First-principles data

Task: estimate the r2SCAN+D3(BJ) result for Ga₄TeS₃H₄ (P1, no. 1) (remark: doubtful: the cell and its end members may not have kept one structure).
Answer: enthalpy of mixing ΔH_mix from the P1 end members GaSH and GaTeH 25.39 meV/atom